With HSE06+D3, we obtain for tetragonal PtSb2S4 [P4/ncc] a magnetization M of 0.00 μ_B/atom.